Computed values

initially bare Ge(100), with buckled dimers (p(2×2)), then modified (added Cl: 4.7 per nm²), recoil ejection of Cl from the surface, kick along the outward normal to the Cl atom, which has 1 Cl-Ge bond to the surface and is outermost, 1.28 nm² cell at 0 K, one trajectory after a recoil of 4.054 eV by r²SCAN molecular dynamics → kinetic energy of the Cl along the normal (at 13.15 fs) 3.02 eV, kinetic energy of the Cl along the normal (at 25.11 fs) 2.04 eV, kinetic energy of the Cl along the normal (at 43.21 fs) 1.13 eV, kinetic energy of the Cl along the normal (at 67.1 fs) 0.65 eV, kinetic energy of the Cl along the normal (at 93.89 fs) 0.44 eV